{"compound": "TiVCP", "space_group": "P-3m1", "method": "r²SCAN", "formation energy per atom [eV per atom]": -0.97}
{"compound": "Y2RhIr3Ge4", "space_group": "#115", "method": "r²SCAN", "average Bader volume of Y [Å^3]": 15.1, "average Bader volume of Rh [Å^3]": 18.8, "average Bader volume of Ir [Å^3]": 23.1, "average Bader volume of Ge [Å^3]": 14.7}
{"compound": "struvite-type RbMgAsO4·6H2O", "method": "r2SCAN+rVV10", "electric field gradient (EFG) Vzz at rubidium nuclei [×10²¹ V/m²]": -4.55, "asymmetry parameter of the electric field gradient at Rb": 0.37, "modulus of the rubidium nuclear quadrupole coupling e²Qq/h [MHz]": 14.7, "position of the highest-frequency peak in the rubidium NQR spectrum [MHz]": 7.51, "electric field gradient (EFG) Vzz at magnesium nuclei [×10²¹ V/m²]": 0.71, "asymmetry parameter of the electric field gradient at Mg": 0.29}
{"compound": "NbRuRhZn", "space_group": "F-43m", "method": "r²SCAN", "shortest Nb–Rh distance [Å]": 2.66, "shortest Nb–Ru distance [Å]": 2.66, "shortest Ru–Zn distance [Å]": 2.66}
{"compound": "Rb2NdBiS4", "space_group": "#10", "method": "r2SCAN+rVV10 shifted to the HSE06 gap", "static refractive index n(0)": 2.43, "optical permittivity ε_opt": 5.89, "real refractive index (589 nm)": 2.61, "birefringence Δn at long wavelengths": 0.188, "Δn at 589 nm": 0.264, "νd": 9.7}
{"compound": "CsGaNpBr6", "space_group": "P312", "method": "r2SCAN+U", "average volume per atom [Å³/atom]": 44.3}
{"compound": "BaIrSi2", "space_group": "#166", "method": "r²SCAN", "ε2 at 3 eV excluding the intraband (Drude) term": 6.0, "ε2 at 5 eV excluding the intraband (Drude) term": 6.0}
{"compound": "Ag4F3", "space_group": "#38", "method": "r²SCAN", "shortest Ag–F distance [Å]": 2.32}
{"compound": "CuMg2F6", "space_group": "#136", "method": "r²SCAN", "hydrostatic pressure coefficient of the energy gap [meV/GPa]": 3.6, "theoretical ∂Eg/∂(ln V) [eV]": -0.40, "theoretical logarithmic volume derivative of the minimum direct bandgap [eV]": -0.40, "normalized volume derivative of the magnetic moment, (V/M)(dM/dV)": 0.01, "inverse volume compressibility [GPa]": 112}
{"compound": "K2CdO2", "space_group": "#60", "method": "r²SCAN", "shear modulus of elasticity [GPa]": 18.2, "Young's modulus E [GPa]": 48.4, "Poisson's ratio ν": 0.33, "mass density [g/cc]": 3.88, "inverse volume compressibility [GPa]": 45.9, "AU": 0.65}
{"compound": "CaRh2B2", "space_group": "I4/mmm", "method": "r²SCAN", "density of states at the Fermi level [per eV per atom]": 0.087}
{"compound": "Y8GeSe4S3", "space_group": "#166", "method": "r²SCAN", "reflectivity at 450 nm [%]": 21, "reflectivity at 550 nm [%]": 24, "reflectivity at 633 nm [%]": 40, "reflectivity at 650 nm [%]": 47}